[r2SCAN+rVV10] C10H7Cu3I2N2S (C2/m): elastic stiffness constant C44 = 11.2 GPa, elastic stiffness constant C55 = 1.7 GPa, elastic stiffness constant C66 = 7.3 GPa, elastic stiffness constant C15 = 0.4 GPa, elastic stiffness constant C25 = -1.0 GPa, elastic stiffness constant C35 = -1.9 GPa
[DFT (r2SCAN)] NbFe2Ni (P4/mmm, #123): average Bader charge of Nb = 1.04 e, average Bader charge of Fe = -0.19 e, average Bader charge of Ni = -0.66 e